At the PBEsol level, NNiSiY(100) surface (P4/nmm) (film 3.6 angstroms in thickness) shows a surface energy γ of 1.69 J/m^2.
At the r2SCAN+SOC level, IrTa(100) surface (Pmma) (film 13.7 angstroms in thickness) shows a surface energy γ of 2.39 J/m^2.
At the PET-OMat-S (machine-learned potential) level, AlAuLiSc(110) surface (F4̄3m) (film 9.0 angstroms in thickness) shows a surface energy γ of 1.20 J/m^2.
At the HSE06 level, As₂SiSr(110) surface (I4̄2d) (film 12.6 angstroms in thickness) shows a surface energy γ of 0.53 J/m^2.
At the PBEsol level, the (110) facet of strontium mononitride (SrN) (C2/m) (film 9.0 angstroms in thickness) shows a surface energy γ of 0.79 J/m^2.
According to r2SCAN, CuMg₆Pd₂(112̄0) surface (P3̄m1) (film 9.1 angstroms in thickness) has a surface energy γ of 0.93 J/m^2.
At the PET-MAD-S 1.6 (machine-learned potential) level, At₂Cs₂ORb₂(100) surface (I4/mmm) (film 14.2 angstroms in thickness) shows a surface energy γ of 0.19 J/m^2.
According to PBEsol, the (100) surface of TiSiNbGe3 (C2) (6.4 Å film) has a surface energy γ of 1.81 J/m^2.